First-principles data

| compound | symmetry | case | functional | remark | result |
|---|---|---|---|---|---|
| TiMo2NbC4 | Pmm2 | - | GGA-PBEsol | - | volume 10 Å³ per atom |
| ordered KAgSe₀.₅Te₀.₅ | P6̄m2 | - | HSE | - | formation energy -0.8 eV per atom |
| NbNi₂ | Immm | - | MS1 | - | volume 13 Å³ per atom |
| Cd₂BeZnS₃Se | Pm | - | DD-PBE0 | - | calculated band gap 2.5 eV |
| BaGe₂ | P3̄m1 | keeping the BaSi₂ lattice | r²SCAN | - | mean distance to the nearest neighbour 2.756 Å; mean distance from the Ge site to its 3 nearest neighbours 2.518 Å |
| ordered Cd₀.₅Zn₀.₅Se₀.₇₅Te₀.₂₅ | Cm | - | PET-OMAD-S (machine-learned potential) | - | volume 27 Å³ per atom |
| CrGe | P2₁3 | (001) biaxial strain, ε = +1% | r²SCAN | without LO-TO splitting | highest zone-center phonon frequency 300 cm⁻¹ |
| Zr₄NiSn | I422 | - | r²SCAN | - | density of states within about 0.2 eV of the Fermi level 1.141 states/eV per atom; Drude plasma energy (mean over directions) 2.533 eV; Drude plasma energy (in the basal plane) 2.108 eV; Drude plasma energy (along c) 3.219 eV; resistivity times mean free path, ρλ (mean over directions) 16.62 10⁻¹⁶ Ω m²; resistivity times mean free path, ρλ (in the basal plane) 20.21 10⁻¹⁶ Ω m² |
| MnFe₂Co₃ | P4/mmm | - | r²SCAN | - | density of states within about 0.2 eV of the Fermi level 0.185 states/eV per atom; spin polarisation near the Fermi level 56.90 %; largest spin moment on one atom 3.384 μB |
| ordered Zr₀.₅Ti₀.₅TaMo₃ | Amm2 | - | EAM (force field) | - | volume 17 Å³ per atom |
| Sn₆SeTe₅ | C2/m | - | HSE | - | calculated smallest direct gap 0.238 eV |
| MnCo5Pt2 | I4/mmm | - | AM05 | doubtful: it includes the strain energy of another functional's geometry | formation energy 0.0 eV per atom |
| MgCd₂WO₆ | R3 | pressure: 5 GPa | GGA-PBEsol | - | volume 11 Å³ per atom |
| In₂SnPb | I4̄m2 | ε_[010] = -2%, uniaxial | r²SCAN | - | density of states within about 0.2 eV of the Fermi level 0.512 states/eV per atom; energy relative to the unstrained cell 0.787 meV/atom; uniaxial stress, positive in tension -0.504 GPa |
| Na₂Ag₂TiSe₄ | C222 | - | r²SCAN+rVV10 | - | hole mass (harmonic mean over directions) 0.654 m_e |
| Ca₃MgAg₂ | P4/mmm | - | GGA-PBEsol | - | elastic constant C33 38.87 GPa; elastic constant C44 19.56 GPa; Drude plasma energy (mean over directions) 5.360 eV; Drude plasma energy (in the basal plane) 5.465 eV; Drude plasma energy (along c) 5.144 eV; resistivity times mean free path, ρλ (mean over directions) 11.45 10⁻¹⁶ Ω m² |
| LaYRh2 | Pm | - | r²SCAN+SOC | - | density of states within about 0.4 eV of the Fermi level 0.445 states/eV per atom; energy of mixing from LaRh and YRh in the Cmcm structure 11.86 meV/atom |
| Fr₂Se₂S | Cmc2₁ | - | r²SCAN+D3(BJ)-ATM+SOC | - | volume 39 Å³ per atom |
| Cu₃Pt | I4/mmm | - | HSE | - | volume 13 Å³ per atom |
| LuCuSi | P6₃mc | (0001) biaxial strain, ε = +1% | HSE | without LO-TO splitting | highest zone-center phonon frequency 308 cm⁻¹ |
| ZrSe₂I₂ | C2/m | (001) biaxial strain, ε = +2% | MACE-MPA-0+D3(BJ) (machine-learned potential) | - | volume 32 Å³ per atom |
| AgIn₃P₂Se₂ | P4̄m2 | - | r²SCAN | - | lattice constant a 4.194 Å; lattice constant c 12.24 Å; density 5.187 g/cm³; mean distance to the nearest neighbour 2.584 Å |
| CaGeN | P4/nmm | +2% uniaxial strain along [001] | MACE-MPA-0 (machine-learned potential) | - | lowest optical phonon at the zone centre (negative if imaginary) 110.3 cm⁻¹ |
| NaCaBi | F4̄3m | - | HSE | - | calculated smallest direct gap 1.595 eV; hole mass (harmonic mean over directions) 1.310 m_e |